First-principles data

1. ScZr3Ti2 (P-62m): r2SCAN + SOC orbital magnetic moment of titanium with spins along the a axis -0.020 Bohr magnetons
2. CrNiPt6 (P4/mmm): r2SCAN + SOC m_orb(Ni) for M ∥ c 0.016 Bohr magnetons, orbital magnetic moment of nickel with spins along the a axis 0.007 Bohr magnetons
3. Sc2MnCo3 (P63/mmc): r2SCAN + SOC m_orb(Sc) for M ∥ c -0.009 Bohr magnetons, m_orb(Mn) for M ∥ c 0.004 Bohr magnetons, orbital magnetic moment of scandium with spins along the a axis -0.011 Bohr magnetons, orbital magnetic moment of manganese with spins along the a axis 0.019 Bohr magnetons
4. Co2RhIr9 (P4/mmm): r2SCAN + SOC orbital magnetic moment of cobalt with spins along the a axis 0.068 Bohr magnetons, m_orb(Co) for M ∥ c 0.059 Bohr magnetons
5. Cr1 Fe3 Hf2 (R3̄m, No. 166): r2SCAN + SOC m_orb(Fe) for M ∥ c 0.045 Bohr magnetons, orbital magnetic moment of hafnium with spins along the a axis -0.012 Bohr magnetons
6. Cu1 Pd1 Pt4 (P4/mmm, No. 123): r2SCAN + SOC m_orb(Pd) for M ∥ c 0.009 Bohr magnetons, orbital magnetic moment of palladium with spins along the a axis -0.015 Bohr magnetons
7. Ag1 C2 Fe1 O6 (R3̄, No. 148): r2SCAN + SOC orbital magnetic moment of iron with spins along the b axis 0.019 Bohr magnetons, m_orb(Fe) for M ∥ [0.82 0.42 1] 0.019 Bohr magnetons
8. D019 Co₃Pt: r2SCAN + SOC m_orb(Co) for M ∥ c 0.076 Bohr magnetons, m_orb(Pt) for M ∥ c 0.085 Bohr magnetons, orbital magnetic moment of cobalt with spins along the a axis 0.077 Bohr magnetons, orbital magnetic moment of platinum with spins along the a axis 0.087 Bohr magnetons
9. In1 Mn1 Pd2 (Pmmm, No. 47): r2SCAN + SOC m_orb(Mn) for M ∥ c 0.012 Bohr magnetons, orbital magnetic moment of manganese with spins along the b axis 0.013 Bohr magnetons
10. Cr1 Ni2 Zn1 (P4/mmm, No. 123): r2SCAN + SOC m_orb(Cr) for M ∥ c -0.003 Bohr magnetons, orbital magnetic moment of chromium with spins along the a axis 0.004 Bohr magnetons
11. Cl4 In2 Mn1 (Pbam, No. 55): r2SCAN + SOC m_orb(Mn) for M ∥ c 0.005 Bohr magnetons, orbital magnetic moment of manganese with spins along the a axis 0.005 Bohr magnetons
12. Fe1 Ni1 P2 Y1 (I4̄m2, No. 119): r2SCAN + SOC m_orb(Y) for M ∥ c -0.005 Bohr magnetons, m_orb(Fe) for M ∥ c 0.034 Bohr magnetons, orbital magnetic moment of yttrium with spins along the a axis -0.007 Bohr magnetons, orbital magnetic moment of iron with spins along the a axis 0.031 Bohr magnetons